Calculated properties

At the PBEsol level, trigonal Ga$_{3}$PAs$_{2}$ (space group P3m1) shows an average volume per atom of 21.8 A^3/atom.
According to LDA, orthorhombic Ag$_{3}$Li (space group Fmmm) has an average volume per atom of 15.3 A^3/atom.